DFT results

## Al-doped 3C-SiC (F-43m, 4.5×10²⁰ cm⁻³, 0.926% of C sites substituted), neutral dopants arranged periodically, fixed undoped r2SCAN cell, without spin-orbit interaction
TASK on r2SCAN geometries results
remark: not checked against measurements
magnetic moment per dopant atom: 1 μB
Al local moment: 0.15 μB
spin moment on the atoms adjacent to Al: 0.20 μB

## bare Cu(100), ordered monolayer of the alkyne C6H10 (R-C≡CH → RCC* + ½ H2, R = butyl), 4.51 molecules per nm², 2 per cell
rev-vdW-DF2 results
remark: this kind of calculation missed its lab check; such tilts were far too large
average cant angle of the tails, measured from the surface normal: 37.5 deg

## clean 2×1 Si(001) with all top-layer sites occupied by germanium, reaction As (adatom) + Ge (top layer) → As (top layer) + Ge (adatom) (an adatom's exchange into the top layer), surface supercell of 2.36 nm²
r2SCAN+rVV10 results
remark: not checked against measurements
energy barrier: 0.80 eV
energy barrier of the reverse step: 1.02 eV

## wurtzite GaN with Dy on 8.33% of the cation sites, stress-free, one quasi-random Ga44Dy4N48 cell, single domain
r2SCAN meta-GGA results
remark: the same calculation in r2SCAN+rVV10 missed its lab check
33 component of the piezoelectric strain tensor d: 4.3 pm/V
31 component of the piezoelectric strain tensor d: -2.0 pm/V
15 component of the piezoelectric strain tensor d: -3.3 pm/V
thin-film piezoelectric coefficient d33,f along c, substrate-clamped: 3.01 pm/V

## Sc in place of Ti at the head-to-tail 90° domain wall on (101) in tetragonal PbTiO3, charge -1, defect at (0.5, 0.5, 0.5) of the non-polar parent's cell, one defect per 89 Å² of wall
r2SCAN on r2SCAN+rVV10 geometries results
remark: not checked against measurements; the periodic cell distorts the wall's potential step; uncorrected for its images' field, which can attract the wall; a lower bound
overall energy barrier for the domain wall to pass the defect, easier direction: 0.183 eV
overall DW propagation barrier across the defect site (harder direction): 0.183 eV

## aqueous conversion of [Cu(C4H4O4)(H2O)5] (octahedral, doublet, ligand bound by 1 carboxyl O) to [Cu(C4H4O4)(H2O)2] (square planar, doublet, ligand bound by 2 carboxyl O), balanced by liquid water; ligand, in any protonation state: succinate
ωB97M-V/SMD//B3LYP-D4 with no outer waters results
remark: not checked against measurements
standard Gibbs free energy change at 25 °C: -1.7 kJ mol⁻¹

## SrAg2Si2 (I4/mmm), monocrystalline, zero surface specularity, mean over crystallographic orientations
PBEsol + a Boltzmann size-effect model results
remark: not checked against measurements; its bulk resistivity comes from a calculation that missed its lab check
295 K resistivity of a square nanowire, 5 nm × 5 nm cross-section: 39.3 μΩ-cm
295 K resistivity of a square nanowire, 10 nm × 10 nm cross-section: 24.4 μΩ-cm
295 K resistivity of a square nanowire, 20 nm × 20 nm cross-section: 16.7 μΩ-cm
295 K resistivity of a square nanowire, 50 nm × 50 nm cross-section: 12.2 μΩ-cm

## the gas-phase dissociative ionization e⁻ + ZrCpMe → ZrMe + Cp⁺ + 2 e⁻
r2SCAN-D4//ωB97X-D3(BJ) results
remark: not checked against measurements; a ground state's spin is unsure
thermochemical threshold at 0 K: 12.67 eV

## indium gallium oxide (amorphous, 1 In per 5 Ga), O atom (bonded to 1 In and 2 Ga; to 1 In and 3 Ga without the defect; 2.78 Å from the defect) at an O vacancy (charge 0; the missing O was bonded to 2 In and 2 Ga; nearest metals In at 2.0 Å, In at 2.0 Å, Ga at 2.1 Å, Ga at 2.5 Å and Ga at 3.1 Å)
r2SCAN meta-GGA results
remark: not checked against measurements; a learned potential made the glass; with the core hole its sign may differ
initial-state chemical shift of the O 1s binding energy from its mean in the defect-free film: -0.04 eV
initial-state O 1s core-level shift (CLS) from the same atom's binding energy in the pristine structure: -0.20 eV

## AlH3* + ScCl3* → AlH3Cl* + ScCl2* on Al3Sc(111) (Al/Sc termination)
rev-vdW-DF2 results
remark: the saddle is only one stage's, and another may be higher; DFT didn't follow the whole path
dTS(Sc-Cl), breaking bond: 2.63 Å
length of the forming Al-Cl bond in the transition state: 2.76 Å
modulus of the imaginary harmonic frequency of the transition structure on a rigid slab: 88 1/cm
Bader charge on the adsorbate in the transition state (net): -1.16 e
ZPE correction to the forward barrier: 0.04 eV

## C11b MoSi2 with Si substituted on Mo sites at the (103)[010] symmetric tilt grain boundary, substituting on the most compressed Mo site, one antisite atom per 0.99 nm²
r2SCAN meta-GGA results
remark: not checked against measurements
solute segregation energy, referenced to a substitutional site in bulk MoSi2 (negative values favour segregation): -0.35 eV

## decomposition CH3NH* → CH3N* + H* over Si-terminated IrSi(011), indexed with b < a < c
rev-vdW-DF2 results
remark: not checked against measurements
reaction energy with each species adsorbed separately: 0.90 eV

## the gas-phase dissociation tBu-dad → (CH3)2CNCHCHNC(CH3)3 + CH3, parent molecule: 1,4-di-tert-butyl-1,4-diazabutadiene
PBE0-D3(BJ)//ωB97X-D3(BJ) results
remark: not checked against measurements
BDE at 0 K: 2.62 eV

## TiSi2 (Fddd), free-standing 0.41 nm thick (010) film, with a the shortest axis and c the longest, 6 atomic layers, both faces Si-terminated and cut 0.72 Å above the next Ti layer, 300 K, current along [100]
PBEsol on rescaled r2SCAN geometries results
remark: not checked against measurements; partly reconstructed from the ideal cut; very sensitive to the Fermi level
ballistic conductance per width G/W at -0.2 eV relative to the Fermi level: 1.63 G₀/nm
ballistic conductance per width G/W at -0.1 eV relative to the Fermi level: 1.43 G₀/nm
ballistic conductance per width G/W at +0.1 eV relative to the Fermi level: 2.14 G₀/nm
ballistic conductance per width G/W at +0.2 eV relative to the Fermi level: 2.83 G₀/nm

## the gas-phase ion-pair formation e⁻ + Si(NMe2)(OMe) → Si(NMe2)⁺ + OCH3⁻ + e⁻
ωB97M-V//ωB97X-D3(BJ) results
remark: not checked against measurements
thermochemical threshold at 0 K: 9.38 eV

## reaction cyclo[CH2CH2CH2CH2CHCH]* → cyclo[CH2CH2CH2CHCHCH]* + H* on Si-terminated Mo5Si3(110)
optB88-vdW//rev-vdW-DF2 results
remark: not checked against measurements
reaction energy with each species adsorbed separately: 0.22 eV